DFT results

Calculations on the (110) face of Al2 F2 Ge1 O4 (Pnma) (outermost layer a half layer of O, subsurface Al, O, O, GeF2, AlO, AlO, GeF2, O, O, Al and 2 O) with r²SCAN yield a surface energy σ of 1.29 J/m².